First-principles data

crystal, space group, functional, harmonic vibrational heat capacity per unit volume at 298 K calculated with r2SCAN [MJ/(m³·K)]
orthorhombic CoMnO₄, "Cmmm, no. 65", r²SCAN, 3.17
tetragonal anhydrous lithium hydroxide (LiOH), "I4₁/acd, no. 142", r²SCAN, 3.27
rhombohedral Ca₄F₈H, "R-3m, no. 166", r²SCAN, 2.78
delafossite CuInO2, R-3m, r²SCAN, 2.43